First-principles data

Within r2SCAN+rVV10, Nb8Fe (Fmmm) is found to have a ratio of the second-largest to the largest principal plasma energy of 0.95, an α_sol (flat surface) of 29 %, a daylight transmittance at a film thickness of 10 nm of 16 %, a LSPR quality factor −ε′/ε″ (λ = 633 nm) of 0.41, a reflectance at 633 nm of 67 % and a reflectance difference between polarizations at 633 nm of 2 points.
Within DFT (r2SCAN), FeAl5 (I4/mcm) is found to have a ratio of the second-largest to the largest principal plasma energy of 0.80, an α_sol (flat surface) of 43 %, a daylight transmittance at a film thickness of 10 nm of 16 %, a LSPR quality factor −ε′/ε″ (λ = 633 nm) of 0.00, a reflectance at 633 nm of 53 % and a reflectance difference between polarizations at 633 nm of 16 points.